At the r2SCAN+rVV10 level, S-adsorbed ZrN(100) (θ = 7.2 S/nm², initially adsorbate-free surface) (0.84 nm² supercell) (remark: a rebuilt layer, which a real surface needn't reach; the slab may be too thin) shows a work function of 5.33 eV and a work function change relative to the unmodified surface of 3.04 eV.